{"formula": "In3GaP3Sb", "sg": "No. 160", "case": "+3% uniaxial strain along [1-100]", "xc": "r2SCAN+SOC", "energy relative to the unstrained cell [meV/atom]": 6.782, "uniaxial stress, positive in tension [GPa]": 2.757}
{"formula": "ZrTi2SSe5", "sg": "P3m1", "xc": "PBEsol", "density of states within about 0.2 eV of the Fermi level [states/eV per atom]": 0.246}
{"formula": "LuAuOSe", "sg": "No. 67", "xc": "HSE06", "theoretical smallest direct gap [eV]": 1.092}
{"formula": "Pt5Ge", "sg": "P-1", "xc": "r2SCAN", "volume [Å³/atom]": 15.4}
{"formula": "Cd2HgIn3Sb3S3", "sg": "No. 8", "xc": "HSE06", "formation energy [eV/atom]": -0.37}
{"formula": "Ba4SbTe2I", "sg": "No. 139", "xc": "r2SCAN", "formation energy [eV/atom]": -1.92}
{"formula": "HfZrZnIn", "sg": "No. 139", "xc": "r2SCAN", "volume [Å³/atom]": 19.8}
{"formula": "NaSrAlH6", "sg": "No. 216", "case": "+3% shear strain between [001] and [110]", "xc": "PBEsol", "remark": "without LO-TO splitting", "highest zone-center phonon frequency [cm-1]": 1508}
{"formula": "CdZn2WAs4", "sg": "No. 121", "xc": "vdW-DF2", "volume [Å³/atom]": 27.2}
{"formula": "LaScPt2Zn", "sg": "No. 119", "case": "+3% biaxial strain in the (001) plane, other dimensions held", "xc": "HSEsol", "theoretical band gap [eV]": 0.00}
{"formula": "Sr2AgZn", "sg": "P4/mmm", "xc": "HSE06", "remark": "doubtful: it includes the strain energy of another functional's geometry", "formation energy [eV/atom]": -0.17}
{"formula": "LuCu4Ga", "sg": "No. 65", "xc": "PBEsol", "phonon-limited resistivity at 300 K [μΩ cm]": 9.7}
{"formula": "ZrSe2", "sg": "P21/m", "xc": "r2SCAN", "lowest optical phonon at the zone centre (negative if imaginary) [cm⁻¹]": 89.45, "mean lattice thermal conductivity at 300 K [W/(m K)]": 5.320, "mean lattice thermal conductivity at 300 K with a single isotope of each element [W/(m K)]": 5.432}
{"formula": "CaAlSi", "sg": "I41md", "xc": "SevenNet-l3i5 (machine-learned potential)", "volume [Å³/atom]": 22.2}
{"formula": "orthorhombic perovskite KNbO3", "case": "+1.12% shear strain between [001] and [100]", "xc": "GW (G0W0 from r2SCAN)", "theoretical smallest direct gap [eV]": 4.533}
{"formula": "InB3Sb2As2", "sg": "No. 38", "case": "-3% biaxial strain in the (001) plane", "xc": "MACE-MPA-0 (machine-learned potential)", "remark": "without LO-TO splitting", "highest zone-center phonon frequency [cm-1]": 476}